According to r²SCAN, hexagonal Sc₄InGaC₂ [P-6m2] has an ε_2 at 0.5 eV excluding the intraband (Drude) term of 15, an ε_2 at 0.75 eV excluding the intraband (Drude) term of 21, an ε_2 at 1 eV excluding the intraband (Drude) term of 26, an ε_2 at 1.25 eV excluding the intraband (Drude) term of 19, an ε_2 at 1.5 eV excluding the intraband (Drude) term of 15 and an ε_2 at 2 eV excluding the intraband (Drude) term of 12.

According to r²SCAN, cubic TaRu₂Zn [Fm-3m] has an ε_2 at 3 eV excluding the intraband (Drude) term of 28 and an ε_2 at 5 eV excluding the intraband (Drude) term of 11.

According to r²SCAN, TiNbMoRh [P4mm] has an ε_2 at 0.5 eV excluding the intraband (Drude) term of 92, an ε_2 at 0.75 eV excluding the intraband (Drude) term of 68, an ε_2 at 1 eV excluding the intraband (Drude) term of 57, an ε_2 at 1.25 eV excluding the intraband (Drude) term of 53, an ε_2 at 1.5 eV excluding the intraband (Drude) term of 48 and an ε_2 at 2 eV excluding the intraband (Drude) term of 40.

According to r²SCAN, WRu3 [P-6m2] has an ε_2 at 0.5 eV excluding the intraband (Drude) term of 100, an ε_2 at 0.75 eV excluding the intraband (Drude) term of 61, an ε_2 at 1 eV excluding the intraband (Drude) term of 45, an ε_2 at 1.25 eV excluding the intraband (Drude) term of 41, an ε_2 at 1.5 eV excluding the intraband (Drude) term of 46 and an ε_2 at 2 eV excluding the intraband (Drude) term of 42.

According to r²SCAN, Ba2Sr2Zn3Si5 [P-6m2] has an ε_2 at 0.5 eV excluding the intraband (Drude) term of 11, an ε_2 at 0.75 eV excluding the intraband (Drude) term of 8.2, an ε_2 at 1 eV excluding the intraband (Drude) term of 6.6, an ε_2 at 1.25 eV excluding the intraband (Drude) term of 17, an ε_2 at 1.5 eV excluding the intraband (Drude) term of 14 and an ε_2 at 2 eV excluding the intraband (Drude) term of 13.

At the r2SCAN+U level, trigonal Sr₃YFe₂O₉ [P-3m1] shows an ε_2 at 3 eV excluding the intraband (Drude) term of 5.5 and an ε_2 at 5 eV excluding the intraband (Drude) term of 1.1.

At the r²SCAN level, orthorhombic SrCoAl₄ [Pmma] shows an ε_2 at 3 eV excluding the intraband (Drude) term of 17 and an ε_2 at 5 eV excluding the intraband (Drude) term of 7.2.

According to r²SCAN, hexagonal CaCu₅ [P6/mmm] has an ε_2 at 0.5 eV excluding the intraband (Drude) term of 33, an ε_2 at 0.75 eV excluding the intraband (Drude) term of 20, an ε_2 at 1 eV excluding the intraband (Drude) term of 23, an ε_2 at 1.25 eV excluding the intraband (Drude) term of 22, an ε_2 at 1.5 eV excluding the intraband (Drude) term of 13 and an ε_2 at 2 eV excluding the intraband (Drude) term of 9.8.

At the r²SCAN level, cubic LaYMgGa [F-43m] shows an ε_2 at 3 eV excluding the intraband (Drude) term of 15 and an ε_2 at 5 eV excluding the intraband (Drude) term of 4.5.

According to r2SCAN+rVV10, tetragonal Sr₂InBiN [P4/mmm] has an ε_2 at 3 eV excluding the intraband (Drude) term of 9.0 and an ε_2 at 5 eV excluding the intraband (Drude) term of 6.1.

At the r²SCAN level, CrRh4Ir [Cmmm] shows an ε_2 at 0.5 eV excluding the intraband (Drude) term of 137, an ε_2 at 0.75 eV excluding the intraband (Drude) term of 83, an ε_2 at 1 eV excluding the intraband (Drude) term of 63, an ε_2 at 1.25 eV excluding the intraband (Drude) term of 56, an ε_2 at 1.5 eV excluding the intraband (Drude) term of 54 and an ε_2 at 2 eV excluding the intraband (Drude) term of 40.

According to r²SCAN, rhombohedral Sc₂MgZn₁₆ [R3m] has an ε_2 at 3 eV excluding the intraband (Drude) term of 24 and an ε_2 at 5 eV excluding the intraband (Drude) term of 4.6.

According to r²SCAN, hexagonal Zr₅Bi [P-62m] has an ε_2 at 0.5 eV excluding the intraband (Drude) term of 44, an ε_2 at 0.75 eV excluding the intraband (Drude) term of 47, an ε_2 at 1 eV excluding the intraband (Drude) term of 48, an ε_2 at 1.25 eV excluding the intraband (Drude) term of 38, an ε_2 at 1.5 eV excluding the intraband (Drude) term of 30 and an ε_2 at 2 eV excluding the intraband (Drude) term of 29.

At the r²SCAN level, orthorhombic Au₅Zn₆ [Immm] shows an ε_2 at 0.5 eV excluding the intraband (Drude) term of 97, an ε_2 at 0.75 eV excluding the intraband (Drude) term of 78, an ε_2 at 1 eV excluding the intraband (Drude) term of 40, an ε_2 at 1.25 eV excluding the intraband (Drude) term of 27, an ε_2 at 1.5 eV excluding the intraband (Drude) term of 17 and an ε_2 at 2 eV excluding the intraband (Drude) term of 11.

According to r²SCAN, cubic NbNiRhIn [F-43m] has an ε_2 at 3 eV excluding the intraband (Drude) term of 25 and an ε_2 at 5 eV excluding the intraband (Drude) term of 9.8.

At the r²SCAN level, tetragonal EuCo₂Si₂ [I4/mmm] shows an ε_2 at 0.5 eV excluding the intraband (Drude) term of 41, an ε_2 at 0.75 eV excluding the intraband (Drude) term of 40, an ε_2 at 1 eV excluding the intraband (Drude) term of 30, an ε_2 at 1.25 eV excluding the intraband (Drude) term of 24, an ε_2 at 1.5 eV excluding the intraband (Drude) term of 17 and an ε_2 at 2 eV excluding the intraband (Drude) term of 13.